Simulation summary

With RPBE ΔSCF on r2SCAN+rVV10 geometries, we obtain for a surface Ru atom (bonded to 9 Ru, and to S of the adsorbate; 1.1 Å below the adsorbate-free surface's top heavy atom) beside intact adsorbed BuSH on O(2×2)/Ru(0001) surface with hcp-site O at 1/4 ML coverage (adsorbate coverage of 0.99 per nm²) (remark: its lab check passed, but had no case like this) a Ru 3d5/2 BE (vs. E_F, one-point calibration to experiment) of 279.68 eV and an E_B(Ru 3d5/2) − E_B(substrate Ru 3d5/2) of -0.32 eV.

Calculations on hexagonal Ca-Cd-Sn compound CaCdSn (P-62m, no. 189) (relaxed using the r2SCAN functional) with r2SCAN + spin-orbit coupling yield a ρ₀λ product along a (constant mean free path approximation) of 115 ×10⁻¹⁶ Ω m², a ρλ along the c axis at constant λ of 176 ×10⁻¹⁶ Ω m² and a ρλ product (constant mean free path, from the direction-averaged conductivity) of 130 ×10⁻¹⁶ Ω m².

With LAK on r2SCAN geometries, we obtain for β-Ga₂O₃:Mo (C2/m, [Mo] = 6.3×10²⁰ cm⁻³, on 1.67% of Ga sites) (periodic supercell, dopant charge state q = 0, site next to 6 O, undoped r2SCAN cell parameters, SOC not included) (remark: not checked against measurements) a calculated mean energy of the second-lowest majority-spin Mo d level in the gap (above the valence band edge) of 2.55 eV, a calculated bottom of the second-lowest majority-spin Mo d level in the gap (above the valence band edge) of 2.52 eV, a calculated top of the second-lowest majority-spin Mo d level in the gap (above the valence band edge) of 2.59 eV, a filling of the second-lowest majority-spin Mo d level in the gap of 100 % and a share on Mo of the second-lowest majority-spin Mo d level in the gap of 79 %.

With r²SCAN, we obtain for an O atom (bonded to 2 In and 1 Ga; 2.73 Å from the defect) at interstitial H (charge +1; as a hydroxyl; nearest metals In at 2.7 Å, In at 2.7 Å, Ga at 2.8 Å, In at 2.8 Å and In at 2.9 Å) in amorphous In-Ga oxide (In:Ga = 1:1) (remark: not checked against measurements; a learned potential made the glass; includes a lasting rearrangement of the glass; without the cell's charged background, about 0.2 eV higher per unit of positive charge; with the core hole its sign may differ) an O 1s BE shift (initial state only) vs. mean O BE of the defect-free film of 0.01 eV and a defect-induced initial-state shift in the O 1s binding energy of the same atom of 0.15 eV.

Calculations on the adsorbed product of the step O-H* + HfCl4 → O-HfCl3* + HCl on hydroxylated α-Al₂O₃(0001) (15.3 bridging OH/nm²) (adsorbate coverage of 0.73 per nm²) with r2SCAN on r2SCAN+rVV10 geometries (remark: the product may have lower forms) yield an adsorbate-induced vacuum level shift relative to the adsorbate-free surface of 1.55 eV.

Calculations on the CuF + H⁺ + 2e⁻ channel in the electron ionization of gas-phase CuHF with CCSD(T)//ωB97X-D3(BJ) (remark: not checked against measurements) yield a reaction threshold energy from thermochemistry at 0 K of 15.41 eV.

Calculations on a Si atom (bonded to 4 Si at 2.35 to 2.36 Å; 8.6 Å into the Si from the interface) in a stack of structural model 2 of SiO₂ on (111)-oriented Si with r2SCAN ΔSCF on HSE06 geometries (remark: atoms' shifts narrowly missed their lab check; one small model of the interface; the frozen core made Si's shifts 12% too large in test molecules) yield a Si 2p BE shift (reference: mean Si⁰ peak position inside the Si layer) of 0.00 eV.

Calculations on the surface reaction WCl* + H* → W* + HCl* on the Si-terminated tetragonal WSi₂(112) surface with harmonic transition-state theory on r2SCAN+rVV10//rev-vdW-DF2 (remark: the same calculation in rev-vdW-DF2 missed its lab check on barriers; only an estimate, as no saddle converged) yield a log10 of the forward rate coefficient in s⁻¹ per surface site at 200 °C, for unit coverages of the reactants of -18.9, a log10 of the forward rate coefficient in s⁻¹ per surface site at 300 °C, for unit coverages of the reactants of -13.1, a log10 of the forward rate coefficient in s⁻¹ per surface site at 400 °C, for unit coverages of the reactants of -9.1 and a log10 of the backward rate constant in site⁻¹ s⁻¹ at 300 °C and unit coverages of 12.7.

Calculations on an interstitial Mg atom in zinc-blende GaP (F-43m, no. 216) with r2SCAN with HSE06 band edges (remark: a lower state may be missing; such peaks were too low in GaN) yield a peak photon energy emitted if hole capture by the 0 charge state is radiative of 0.72 eV.

With PW6B95-D3(BJ)//ωB97X-D3(BJ), we obtain for the gas-phase silylation Ru(EtCp)2 + SiH4 → Ru(EtCp)(SiH3) + EtCpH (EtCpH: 1-ethylcyclopentadiene) (remark: not checked against measurements) a ΔH_TS (298 K, singlet, step 2 of 2, vs. separated reactants) of 151.9 kJ mol⁻¹.

Calculations on interstitial Cl in amorphous In-Ga-Zn oxide (In:Ga:Zn = 1:3:6) (at a site where it rests at charge -1 as a chloride ion, with Cl bonded to Ga at 2.49 Å, Zn at 2.53 Å, Zn at 2.70 Å, Fermi level at the conduction band minimum, against ½Cl2) with HISS (remark: a learned potential made the glass; not checked against measurements; one site in one model) yield an E_f (q = -1) of -1.46 eV.

With PW6B95-D3(BJ)//ωB97X-D3(BJ), we obtain for the gas-phase reaction MoOF4 + Si(OCH3)(OSiH3)3 → MoO(OSi(OSiH3)3)F3 + CH3F (second reactant: a molecular model of a methoxy group; surface modeled: silica) (remark: not checked against measurements) an activation enthalpy at 298 K relative to the separated reactants on the singlet surface of 181.2 kJ mol⁻¹.

Calculations on Ti at the coincidence interface of Mo(110) with TiN(001) (most stable site, one solute atom per 0.84 nm², matched at 12:10 surface cells, rotated by 26.2°, TiN strained by -1.9% and -4.1%) with r²SCAN (remark: an idealized interface, with no sites tried inside the TiN) yield a smallest Ti-N spacing around the Ti solute of 2.17 angstrom, a smallest Ti-Mo spacing around the Ti solute of 2.58 angstrom, a shortest Ti-Ti distance from the solute of 2.83 angstrom, an atoms-in-molecules (AIM) charge of the Ti solute atom of 1.20 e, a magnetic moment of the Ti solute (Hirshfeld) of 0.00 μ_B and a Voronoi cell volume of the Ti solute of 17.1 Å3.

Calculations on the vacancy–Mg complex (v(In)–Mg(In)) in cubic In₂O₃ (charge -1, spin 1/2, on the In site with 6 O at a mean 2.18 Å and the In site with 6 O at a mean 2.19 Å, about C1 symmetry, nucleus: O with 1 O at 1.31 Å and 2 In at 2.42 to 2.49 Å, 1.31 Å from the atom with the most spin) with DD-PBE0 on HSE06 geometries yield an isotropic ¹⁷O HFCC of -44.1 MHz, an A_dip(¹⁷O) (A∥ = A_iso + 2A_dip) of -78.3 MHz, a quadrupolar coupling constant χ of oxygen-17 of -13.9 MHz and a Voronoi spin population of the atom of 0.445 electrons.

With PBEsol, we obtain for tetragonal P42/nmc Hf₀.₅Zr₀.₅O₂ with Yb substituting 12.5% of the cation sites and charge-compensating vacancies on 3.12% of the O sites (zero external stress, random alloy modelled by one Hf₁₄Zr₁₄Yb₄O₆₂ SQS) (remark: the same calculation in r2SCAN+rVV10 missed its lab check; the tetragonal cell is distorted, and is tetragonal only on average) an average clamped static dielectric constant of 33.7, a smallest eigenvalue of the static ε_r tensor at zero strain change of 24.8, an intermediate principal low-frequency dielectric constant at constant strain, ionic plus electronic of 37.2 and a largest principal static ε_r at constant strain of 39.1.

With RPBE, we obtain for adsorbed N atom on the bare (100) surface of TiN (0.86 adsorbates per nm²) (remark: a bond of the surface opens) a d_min(N_ads-Ti_surf) of 2.17 angstrom.

Calculations on interstitial H in a heterostructure of amorphous HfO₂ between TaN(001) electrodes carrying 4.8 extra O per square nanometre (located in the electrode at a distance of 3.2 Å from interface #1, areal concentration 8.0×10¹³ cm⁻²) with PBEsol (remark: one site in one model) yield a Q_Bader(H) of -0.47 e.

Calculations on substitutional rhodium on an tantalum site in a-Ta₄N (mean value over the sites sampled) with r²SCAN (remark: not checked against measurements; a learned potential made the glass; sites were chosen for an easy hop of the host's atom) yield a binding energy of the solute–V_Ta pair at neighbouring sites (positive = bound) of -0.05 eV, a migration barrier into a neighboring Ta vacancy of 1.37 eV and a Q − Q_self for the vacancy hop, with Ta as the self-diffusing atom (barrier difference less binding) of 0.51 eV.

With r2SCAN+rVV10, we obtain for the etch step (*Si)2(*SiH)SiF + HF(g) + H2O(g) → (*Si)2SiF2 + *SiH2 + H2O(g) (HF breaking the Si-Si dimer bond, with H2O as the proton's relay; biaxially strained by -2%) on hydrogen-passivated Si(100)-2×1 surface with one hydrogen atom on each dimer atom (cell area 1.14 nm²) (remark: its k-points omit Γ, so the gap may be too wide) a highest occupied orbital energy of the initial slab on the absolute vacuum scale of -5.24 eV, an E_LUMO − E_vac of the slab before reaction of -3.62 eV and an E_HOMO of the reacted slab (E_vac = 0, any gas product removed) of -5.26 eV.

With RPBE, we obtain for rhombohedral lithium niobium oxide LiNbO₃ (R3c, no. 161) (LiNbO₃-type crystal, [01-1-1] shear loading on (01-12), cell otherwise free to relax) (remark: not checked against measurements; the functionals may not fail in the same way) an engineering shear strain γ_m corresponding to the stress maximum of 8.4 %.

Calculations on a free pair of neutral chromium and barium atoms (lowest electronic state found, unrestricted calculation) with scalar-relativistic r2SCAN yield a ⟨S²⟩ at 0.3 Å of 0.00, a ⟨S²⟩ at 0.35 Å of 0.00, a ⟨S²⟩ at 0.4 Å of 3.01, a ⟨S²⟩ at 0.45 Å of 0.00, a ⟨S²⟩ at 0.5 Å of 0.00 and a ⟨S²⟩ at 0.6 Å of 0.00.

Calculations on a-HfO₂/a-SiO₂ interface with a nearby oxygen vacancy (z = 0.3 Å into amorphous HfO₂, with z = 0 at interface 1) with HSE06 (remark: one site in one model; a lower structure may be missing; this method missed its lab check) yield a defect level (+2/0) above E_V of a-HfO₂ of 3.16 eV.

Calculations on a Zr vacancy defect in baddeleyite (ZrO₂) (charge -3, spin 1/2, about C1 symmetry, nucleus: Zr with 7 O at 1.92 to 2.32 Å, 2.12 Å from the atom with the most spin) with HSE06 (remark: this charge is never the stable one; the isotropic part is numerically unsure by about 3 MHz; the isotropic part lacks core polarization) yield an isotropic ⁹¹Zr HFCC of 10.7 MHz.

Calculations on gaseous Sn(O)Me (name: methyloxotin) with ωB97M-V//ωB97X-D3(BJ) yield an E(anion, optimized) − E(anion, neutral geometry) of -0.09 eV.